Calculated properties

At the LDA level, polar orthorhombic (Pca21) Hf0.5Zr0.5O2 ((011) film at +1% biaxial strain, one quasi-random Hf16Zr16O64 cell, uniform polarization reversal through the tetragonal structure) (remark: the same calculation in r2SCAN+rVV10 missed its lab check; real films switch at far lower fields) shows an intrinsic coercive field from max. dE/dP along the path, forward switching of 14.5 MV/cm and a theoretical intrinsic coercivity from the steepest slope of the polarization-reversal path, backward of 14.5 MV/cm.
At the LDA level, the polar Pca2₁ phase of Hf0.75Zr0.25O2 with 6.25 cat.% Ca and compensating vacancies on 3.12% of O sites (stress-free, single Hf23Zr7Ca2O62 special quasirandom structure, collective polarization reversal through the Pbcm intermediate with oxygen crossing the cation planes) (remark: the same calculation in r2SCAN+rVV10 missed its lab check; real films switch at far lower fields) shows an intrinsic coercive field from max. dE/dP along the path, forward switching of 19.2 MV/cm and a theoretical intrinsic coercivity from the steepest slope of the polarization-reversal path, backward of 19.2 MV/cm.
At the PBEsol level, Be and Si co-doped wurtzite GaN (4.17% and 4.17% of cation sites, respectively) (fully relaxed, one Ga44Be2Si2N48 SQS, uniform switching through the layered hexagonal (P6_3/mmc) structure) (remark: the same calculation in r2SCAN+rVV10 missed its lab check; real films switch at far lower fields) shows an intrinsic coercive field from max. dE/dP along the path, forward switching of 37.3 MV/cm and a theoretical intrinsic coercivity from the steepest slope of the polarization-reversal path, backward of 37.5 MV/cm.
At the r2SCAN+rVV10 level, the polar Pca2₁ phase of HfO2 with 6.25 cat.% Tm and compensating vacancies on 1.56% of O sites (unstressed, a single quasi-random Hf30Tm2O63 supercell, uniform P reversal in which polar and spacer layers trade places) (remark: this method missed its lab check; another path to the same state is lower; real films switch at far lower fields) shows an intrinsic coercive field from max. dE/dP along the path, forward switching of 17.5 MV/cm and a theoretical intrinsic coercivity from the steepest slope of the polarization-reversal path, backward of 15.3 MV/cm.
According to r2SCAN+rVV10, the polar Pca2₁ phase of HfO2 with 12.5 cat.% Eu and compensating vacancies on 3.12% of O sites (unstressed, a single quasi-random Hf28Eu4O62 supercell, uniform P reversal in which polar and spacer layers trade places) (remark: this method missed its lab check; real films switch at far lower fields) has an intrinsic coercive field from max. dE/dP along the path, forward switching of 10.1 MV/cm and a theoretical intrinsic coercivity from the steepest slope of the polarization-reversal path, backward of 2.3 MV/cm.
At the PBEsol level, Se-substituted polar orthorhombic Hf0.5Zr0.5O2 (Pca2_1) with Se on 1.56% of the anion sites (stress-free, single Hf16Zr16O63Se special quasirandom structure, collective polarization reversal through the nonpolar tetragonal intermediate) (remark: the same calculation in r2SCAN+rVV10 missed its lab check; the tetragonal structure is distorted; real films switch at far lower fields) shows an intrinsic coercive field from max. dE/dP along the path, forward switching of 14.7 MV/cm and a theoretical intrinsic coercivity from the steepest slope of the polarization-reversal path, backward of 13.2 MV/cm.
At the LDA level, polar orthorhombic (Pca21) HfO2 with Y on 6.25% of the cation sites and compensating vacancies on 1.56% of the O sites ((111) film at 0% biaxial strain, one quasi-random Hf30Y2O63 cell, uniform polarization reversal through the tetragonal structure) (remark: the same calculation in r2SCAN+rVV10 missed its lab check; real films switch at far lower fields) shows an intrinsic coercive field from max. dE/dP along the path, forward switching of 13.7 MV/cm and a theoretical intrinsic coercivity from the steepest slope of the polarization-reversal path, backward of 12.5 MV/cm.
At the r2SCAN+rVV10 level, polar orthorhombic (Pca21) HfO2 with Sc on 6.25% of the cation sites and compensating vacancies on 1.56% of the O sites ((111) film at +1% biaxial strain, one quasi-random Hf30Sc2O63 cell, uniform polarization reversal through the tetragonal structure) (remark: this method missed its lab check; the tetragonal structure is distorted; real films switch at far lower fields) shows an intrinsic coercive field from max. dE/dP along the path, forward switching of 15.5 MV/cm and a theoretical intrinsic coercivity from the steepest slope of the polarization-reversal path, backward of 14.6 MV/cm.